DFT results

r²SCAN predicts that CaAgO₂ (Cmmm) has a number of 4d electrons per silver atom in filled states of 9.5, an occupied Ag 4d band center relative to the Fermi level of -3.80 eV, a number of 2p electrons per oxygen atom in filled states of 5.2 and an occupied O 2p band center relative to the Fermi level of -2.95 eV.
r2SCAN+rVV10 gives Si(NH₂)₂F₂ (C2/m) a V_zz(F) of 11.7 ×10²¹ V/m² and a fluorine electric field gradient (EFG) asymmetry parameter of 0.04.